Computed values

DFT-r2SCAN gives tetragonal Rh4Zn3Ga (#123) a first-neighbor distance r(Rh–Ga) of 2.58 Å and a first-neighbor distance r(Rh–Zn) of 2.58 Å.
DFT-r2SCAN gives tetragonal KTl4F5 (#87) a first-neighbor distance r(Tl–F) of 2.44 Å and a first-neighbor distance r(K–F) of 2.58 Å.